Ba2MnO3 (C2/c), temperature: 300 by DFT-HSE06 → τ_4ph⁻¹/τ_tot⁻¹ for heat-carrying phonons at T = 300 K (HSE06, Boltzmann equation) 7.0 %, MFP below which phonons contribute 50% of κ_lat at 300 K (HSE06, BTE) 25.0 nm
hausmannite (Mn3O4), temperature: 300 by DFT-HSE06 → τ_4ph⁻¹/τ_tot⁻¹ for heat-carrying phonons at T = 300 K (HSE06, Boltzmann equation) 6.6 %, MFP below which phonons contribute 50% of κ_lat at 300 K (HSE06, BTE) 60.1 nm
cubic calcium copper tin oxide (CaCu3Sn4O12) (Im-3) by DFT-HSE06 → τ_4ph⁻¹/τ_tot⁻¹ for heat-carrying phonons at T = 300 K (HSE06, Boltzmann equation) 15.9 %
rhombohedral palladium tin fluoride (PdSnF6) (R-3), temperature: 300 by DFT-HSE06 → τ_4ph⁻¹/τ_tot⁻¹ for heat-carrying phonons at T = 300 K (HSE06, Boltzmann equation) 25.6 %, MFP below which phonons contribute 50% of κ_lat at 300 K (HSE06, BTE) 16.7 nm
orthorhombic As3 Ga5 Te3 (Pmm2), temperature: 300 by DFT-HSE06 → τ_4ph⁻¹/τ_tot⁻¹ for heat-carrying phonons at T = 300 K (HSE06, Boltzmann equation) 13.7 %, MFP below which phonons contribute 50% of κ_lat at 300 K (HSE06, BTE) 33.5 nm
tetragonal bismuth nickel oxide (Bi2NiO6) (P4_2/mnm), temperature: 300 by DFT-HSE06 → τ_4ph⁻¹/τ_tot⁻¹ for heat-carrying phonons at T = 300 K (HSE06, Boltzmann equation) 4.9 %, MFP below which phonons contribute 50% of κ_lat at 300 K (HSE06, BTE) 54.4 nm
α-Cu3V2O8 (P-1), temperature: 300 by DFT-HSE06 → τ_4ph⁻¹/τ_tot⁻¹ for heat-carrying phonons at T = 300 K (HSE06, Boltzmann equation) 10.2 %, MFP below which phonons contribute 50% of κ_lat at 300 K (HSE06, BTE) 25.5 nm
cubic B6 O13 Zn4 (I-43m) by DFT-HSE06 → τ_4ph⁻¹/τ_tot⁻¹ for heat-carrying phonons at T = 300 K (HSE06, Boltzmann equation) 3.3 %
tetragonal Be1 Cu2 Ge1 Te4 (I-42m), temperature: 300 by DFT-HSE06 → τ_4ph⁻¹/τ_tot⁻¹ for heat-carrying phonons at T = 300 K (HSE06, Boltzmann equation) 15.1 %, MFP below which phonons contribute 50% of κ_lat at 300 K (HSE06, BTE) 197.9 nm
rutile CoF2, temperature: 300 by DFT-HSE06 → τ_4ph⁻¹/τ_tot⁻¹ for heat-carrying phonons at T = 300 K (HSE06, Boltzmann equation) 9.9 %, MFP below which phonons contribute 50% of κ_lat at 300 K (HSE06, BTE) 14.7 nm
triclinic In5 Sb3 Sn1 Te1 (P1), temperature: 300 by DFT-HSE06 → τ_4ph⁻¹/τ_tot⁻¹ for heat-carrying phonons at T = 300 K (HSE06, Boltzmann equation) 15.1 %, MFP below which phonons contribute 50% of κ_lat at 300 K (HSE06, BTE) 148.5 nm
tetragonal lithium nickel vanadium oxide (LiNiVO4) (P4_122), temperature: 300 by DFT-HSE06 → τ_4ph⁻¹/τ_tot⁻¹ for heat-carrying phonons at T = 300 K (HSE06, Boltzmann equation) 6.1 %, MFP below which phonons contribute 50% of κ_lat at 300 K (HSE06, BTE) 18.8 nm